gas-phase abstraction Pt(MeCp)(CH3)3 + CH3 → Pt(MeCp)(CH2)(CH3)2 + CH4
functional: PBE0-D3(BJ)//ωB97X-D3(BJ)
remark: the same calculation in ωB97M-V missed its lab check on activation energies
ΔH‡ (298 K, doublet path, vs. separated reactants): 29.5 kJ mol⁻¹

the gas-phase reaction Zn(NEtMe)2 + H2S → Zn(NEtMe)(SH) + HNEtMe
functional: ωB97M(2)//PBE0-D3(BJ)
remark: not checked against measurements; the reactants first form a complex; the barrier from the reactants' complex may be much higher
enthalpy of activation at 298 K (one step, relative to separated reactants): -11.4 kJ mol⁻¹

gas-phase reaction GeH3(NHtBu) → GeH3(NH2) + Me2C=CH2
functional: CCSD(T)//PBE0-D3(BJ)
remark: not checked against measurements
H_TS − H_reactants at 298 K, single step: 283.2 kJ mol⁻¹

gas-phase addition reaction of MoO2I2 with H2 giving MoH(O)(OH)I2
functional: ωB97M-V//ωB97X-D3(BJ)
remark: not checked against measurements
activation enthalpy at 298 K relative to the separated reactants on the singlet surface: 171.9 kJ mol⁻¹

gas-phase reaction Ga(NEtMe) → GaH + MeN=CHMe
functional: r2SCAN-D4//PBE0-D3(BJ)
remark: not checked against measurements; the saddle lies below the separated products
H_TS − H_reactants at 298 K, single step: 120.9 kJ mol⁻¹

gas-phase reaction InMe2(NEt2) → InMe2(NHEt) + C2H4
functional: CCSD(T)//PBE0-D3(BJ)
remark: not checked against measurements
H_TS − H_reactants at 298 K, single step: 258.6 kJ mol⁻¹

gas-phase abstraction from MoBr4 by SiH3 to form MoBr3 and SiH3Br
functional: PW6B95-D3(BJ)//ωB97X-D3(BJ)
remark: the same calculation in ωB97M-V missed its lab check on activation energies
ΔH‡(298 K) from separated reactants on the quartet surface: -63.2 kJ mol⁻¹

gas-phase abstraction from Al(CH3)3 by OH to form Al(CH2)(CH3)2 and H2O
functional: r2SCAN-D4//ωB97X-D3(BJ)
remark: the same calculation in ωB97M-V missed its lab check on activation energies; the saddle lies below the separated products
ΔH‡ (298 K, doublet path, vs. separated reactants): -130.1 kJ mol⁻¹

insertion reaction SiBr4 + SiH2 → SiH2BrSiBr3 in the gas phase
functional: r2SCAN-D4//ωB97X-D3(BJ)
remark: the same calculation in ωB97M-V missed its lab check on activation energies
activation enthalpy at 298 K relative to the separated reactants on the singlet surface: -33.0 kJ mol⁻¹

gas-phase reaction SbH2(NHMe) → SbH + MeNH2
functional: ωB97M-V//PBE0-D3(BJ)
remark: not checked against measurements; the products need a change of spin
H_TS − H_reactants at 298 K, single step: 183.0 kJ mol⁻¹
single-step barrier height in Gibbs free energy at 298 K and 1 bar: 183 kJ mol⁻¹
single-step barrier height in Gibbs free energy at 500 K and 1 bar: 183 kJ mol⁻¹
single-step barrier height in Gibbs free energy at 700 K and 1 bar: 184 kJ mol⁻¹

gas-phase ligand-exchange reaction ZnCl2 + Si2H6 → ZnHCl + SiH3SiH2Cl
functional: ωB97M-V//ωB97X-D3(BJ)
remark: not checked against measurements
activation enthalpy at 298 K relative to the separated reactants on the singlet surface: 90.9 kJ mol⁻¹

gas-phase addition reaction of RuO4 with H2O giving RuO3(OH)2
functional: r2SCAN-D4//ωB97X-D3(BJ)
remark: not checked against measurements
activation enthalpy at 298 K relative to the separated reactants on the singlet surface: 106.8 kJ mol⁻¹

gas-phase silyl group transfer between GaF3 and SiH4 producing Ga(SiH3)F2 and HF
functional: ωB97M-V//ωB97X-D3(BJ)
remark: not checked against measurements
activation enthalpy at 298 K relative to the separated reactants on the singlet surface: 113.8 kJ mol⁻¹

the gas-phase reaction Hf(CH3)2Cp2 + SiH(OSiH3)3 → Hf(Si(OSiH3)3)(CH3)2Cp + CpH, second reactant: a molecular model of a hydride; surface modeled: silica
functional: PBE0-D3(BJ)//ωB97X-D3(BJ)
remark: not checked against measurements
activation enthalpy at 298 K relative to the separated reactants on the singlet surface: 209.7 kJ mol⁻¹

the gas-phase oxidative addition Pt(PF3)3 + HCl → PtHCl(PF3)3
functional: ωB97M-V//ωB97X-D3(BJ)
remark: this method missed its lab check on activation energies
activation enthalpy at 298 K relative to the separated reactants on the singlet surface: 52.5 kJ mol⁻¹

the gas-phase reaction Cu(dmap)2 → CuH(dmap) + CH3N(CH3)CH2C(CH3)O, dmap: 1-dimethylamino-2-propoxide
functional: r2SCAN+rVV10//PBE0-D3(BJ)
remark: the same calculation in ωB97M-V missed its lab check on main-group barriers; the saddle lies below the separated products
transition-state enthalpy relative to reactants at 298 K, one step: 133.4 kJ mol⁻¹

gas-phase reaction Al(CH3)ClI → AlI + CH3Cl
functional: PBE0-D3(BJ)
remark: the same calculation in ωB97M-V missed its lab check on main-group barriers
transition-state enthalpy relative to reactants at 298 K, one step: 408.8 kJ mol⁻¹
entropy of activation at 298 K and 1 bar for a single step: -2 J/(mol K)

gas-phase reaction Zr(MeCp)(OtBu)3 → Zr(MeCp)(OH)(OtBu)2 + Me2C=CH2
functional: r2SCAN-D4//PBE0-D3(BJ)
remark: not checked against measurements
H_TS − H_reactants at 298 K, single step: 222.6 kJ mol⁻¹

gas-phase ligand exchange Ru(C2H5)Cp(CO)2 + SiCl4 → RuCpCl(CO)2 + SiCl3CH2CH3
functional: PBE0-D3(BJ)//ωB97X-D3(BJ)
remark: not checked against measurements; part of the path wasn't followed, so the barrier may be higher
activation enthalpy at 298 K relative to the separated reactants on the singlet surface: 141.5 kJ mol⁻¹

gas-phase ligand-exchange reaction SiH2I2 + AlH3 → SiH3I + AlH2I
functional: CCSD(T)//ωB97X-D3(BJ)
remark: not checked against measurements; its basis overbinds saddles with such heavy atoms, so the barrier is probably too low
activation enthalpy at 298 K relative to the separated reactants on the singlet surface: 1.1 kJ mol⁻¹

gas-phase reaction Al(dmap)I2 → Al(CH3N(CH2)CH2CH(CH3)O)I + HI, dmap: 1-dimethylamino-2-propoxide
functional: PBE0-D3(BJ)
remark: the same calculation in ωB97M-V missed its lab check on main-group barriers; the saddle lies below the separated products; a bond opens before this saddle, over an unknown barrier
transition-state enthalpy relative to reactants at 298 K, one step: 263.3 kJ mol⁻¹
entropy of activation at 298 K and 1 bar for a single step: -4 J/(mol K)

the gas-phase reaction Mo(NtBu)2(NMe2)2 + NH3 → Mo(NtBu)2(NH2)(NMe2) + HNMe2
functional: PBE0-D3(BJ)
remark: not checked against measurements; the barrier from the reactants' complex may be much higher
enthalpy of activation at 298 K (one step, relative to separated reactants): 40.3 kJ mol⁻¹
activation entropy ΔS‡ at 298 K and 1 bar, elementary step, referenced to the isolated reactants: -162 J/(mol K)

the gas-phase oxidative addition Co(CO)3 + SiH2Cl2 → Co(SiH2Cl)Cl(CO)3
functional: PW6B95-D3(BJ)//ωB97X-D3(BJ)
remark: the same calculation in ωB97M-V missed its lab check on activation energies
ΔH‡ (298 K, doublet path, vs. separated reactants): 3.7 kJ mol⁻¹

gas-phase reaction Mo(O)Et4 → Mo(O)HEt3 + C2H4
functional: CCSD(T)//ωB97M-V
remark: not checked against measurements
H_TS − H_reactants at 298 K, single step: 89.4 kJ mol⁻¹

gas-phase reaction Mo(CO)5 + SiF(OH)(OSiH3)2 → MoH(OSiF(OSiH3)2)(CO)5, second reactant: a molecular model of a silanol beside a fluoride; surface modeled: silica
functional: PW6B95-D3(BJ)//ωB97X-D3(BJ)
remark: not checked against measurements
activation enthalpy at 298 K relative to the separated reactants on the singlet surface: 70.2 kJ mol⁻¹

gas-phase ligand-exchange reaction HfCl4 + SiH2I2 → HfCl3I + SiH2ClI
functional: CCSD(T)//ωB97X-D3(BJ)
remark: not checked against measurements; its basis overbinds saddles with such heavy atoms, so the barrier is probably too low
activation enthalpy at 298 K relative to the separated reactants on the singlet surface: 78.6 kJ mol⁻¹

gas-phase abstraction Ir(acac)(CO)2 + NH2 → Ir(CH3C(O)CHC(CH2)O)(CO)2 + NH3, acac: acetylacetonate
functional: PBE0-D3(BJ)//ωB97X-D3(BJ)
remark: the same calculation in ωB97M-V missed its lab check on activation energies
ΔH‡ (298 K, doublet path, vs. separated reactants): 9.8 kJ mol⁻¹

gas-phase oxygen transfer Rh(acac)(CO) + N2O → RhO(acac)(CO) + N2, acac: acetylacetonate
functional: r2SCAN-D4//ωB97X-D3(BJ)
remark: the same calculation in ωB97M-V missed its lab check on activation energies; part of the path wasn't followed, so the barrier may be higher
enthalpic barrier at 298 K from infinitely separated reactants along the triplet reaction path: 71.6 kJ mol⁻¹

the gas-phase ligand exchange Pt(acac)2 + Zn(C2H5)2 → Pt(C2H5)(acac) + Zn(C2H5)(acac), acac: acetylacetonate
functional: PBE0-D3(BJ)//ωB97X-D3(BJ)
remark: not checked against measurements
activation enthalpy at 298 K relative to the separated reactants on the singlet surface: 83.0 kJ mol⁻¹

gas-phase reaction Sn(OMe)4 + H2S → Sn(OMe)3(SH) + MeOH
functional: ωB97M(2)//PBE0-D3(BJ)
remark: not checked against measurements; the reactants first form a complex; the barrier from the reactants' complex may be much higher
enthalpy of activation at 298 K (one step, relative to separated reactants): -0.8 kJ mol⁻¹

the gas-phase abstraction RuCl2(CO)3 + H → RuCl(CO)3 + HCl
functional: ωB97M-V//ωB97X-D3(BJ)
remark: this method missed its lab check on activation energies
ΔH‡ (298 K, doublet path, vs. separated reactants): -102.5 kJ mol⁻¹

the gas-phase reaction SiH3(NiPr2) → SiH3(NHiPr) + propene
functional: CCSD(T)//PBE0-D3(BJ)
remark: not checked against measurements
H_TS − H_reactants at 298 K, single step: 285.6 kJ mol⁻¹